Calculated properties

- TlRbSiTe2S (C2/m): r²SCAN+rVV10 convex hull distance ΔE_hull 8 meV atom⁻¹, cohesive energy 3.39 eV per atom, density 4.94 g/cm^3, formation energy per atom including spin-orbit coupling -0.687 eV per atom
- Nb13W3 (Amm2): r2SCAN meta-GGA intraband plasma frequency 7.25 eV, square root of the mean-square Fermi velocity 5.54 ×10⁵ m/s, ρ·λ 5.63 ×10⁻¹⁶ Ω m², ħω_p,min 7.22 eV, maximum plasma frequency 7.27 eV, ρ × λ (best axis) 5.58 ×10⁻¹⁶ Ω m²
- In3Ag2Sr2 (C2/m): r2SCAN meta-GGA N_4d(EF) of Sr in states/(eV·Sr atom) 0.47, N_4d(EF) of Ag in states/(eV·Ag atom) 0.048, N_5s(EF) of In in states/(eV·In atom) 0.063, N_5p(EF) of In in states/(eV·In atom) 0.43
- Mg2Al3 (R-3m): r2SCAN meta-GGA first-neighbor distance r(Al–Al) 2.82 Å, first-neighbor distance r(Mg–Mg) 2.97 Å